Computed values

1. Sr4FeSbO8 (space group Cmmm): r2SCAN+U sizes of spin moments (with spin-orbit coupling, Fe) 3.98 μB
2. Na4AgPu3S8 (space group R-3m): r2SCAN net magnetic moment 0.81 μB/atom
3. Nb3VSe6 (space group P6_322): r2SCAN electrons per atom (filled shells, Nb 4d) 4.2, band centre from the Fermi level (filled shells, Nb 4d) -3.05 eV, electrons per atom (filled shells, V 3d) 3.8, band centre from the Fermi level (filled shells, V 3d) -2.28 eV, electrons per atom (filled shells, Se 4p) 4.4, band centre from the Fermi level (filled shells, Se 4p) -4.06 eV
4. C5H8N2O5 (space group P-1): r2SCAN+rVV10 energy above hull 107 meV/atom, cohesive energy 4.74 eV/atom, density 1.75 g/cm³
5. Pr2PdGa12 (space group P4/nbm): r2SCAN states at the Fermi level per eV per atom of its element (Pr 5d) 0.37, states at the Fermi level per eV per atom of its element (Pd 4d) 0.12, states at the Fermi level per eV per atom of its element (Ga 4s) 0.058, states at the Fermi level per eV per atom of its element (Ga 4p) 0.17
6. La2ZnIrO6 (space group R-3): r2SCAN energy above hull 25 meV/atom, cohesive energy 5.82 eV/atom, density 8.40 g/cm³, formation energy with spin-orbit coupling -2.481 eV/atom, cohesive energy with spin-orbit coupling 5.74 eV/atom
7. Cs3YTh2Te6 (space group C2/m): r2SCAN+rVV10 formation energy -1.48 eV/atom
8. K2TaI2Br4 (space group P-1): r2SCAN+rVV10 volume 34.0 Å³/atom
9. MgNi2Al2 (space group P4/mbm): r2SCAN electrons per atom (filled shells, Ni 3d) 9.0, band centre from the Fermi level (filled shells, Ni 3d) -2.29 eV, electrons per atom (filled shells, Al 3p) 2.7, band centre from the Fermi level (filled shells, Al 3p) -3.99 eV
10. Cs2PtAs2S6 (space group P-3): r2SCAN+rVV10 electron density of states mass 2.3 m_e, effective density of conduction states at 300 K 8.7e+19 per cm³, distance to the next conduction band 0.95 eV, hole mass 1.6 m_e, hole density of states mass 2.1 m_e, effective density of valence states at 300 K 7.5e+19 per cm³
11. Li5Mn3(PO4)4 (space group Pm): HSE06 calculated band gap 0.00 eV
12. HfZrGe (space group P-62m): r2SCAN field gradient Vzz (Hf) -5.79 ×10²¹ V/m², field gradient's asymmetry (Hf) 0.80, quadrupole coupling size (Hf) 471 MHz, highest NQR line (Hf) 94.1 MHz, field gradient Vzz (Zr) 3.25 ×10²¹ V/m², field gradient's asymmetry (Zr) 0.95
13. RhPd14Cu (space group Amm2): r2SCAN net magnetic moment 0.43 μB/atom
14. Na3NpO4(OH)2·6H2O (space group C2/c): r2SCAN+rVV10 hole mass (at 13° from the normal to the bc plane) 13 m_e, hole mass (at 13° from c) 40 m_e
15. Ba4Mn3ScO12 (space group R-3m): r2SCAN+U bulk modulus 125 GPa
16. MgSc3Zr2N6 (space group C2/m): r2SCAN interband ε2 (0.5 eV) 1.9, interband ε2 (0.75 eV) 2.5, interband ε2 (1 eV) 0.97, interband ε2 (1.25 eV) 0.23, interband ε2 (1.5 eV) 0.18, interband ε2 (2 eV) 0.22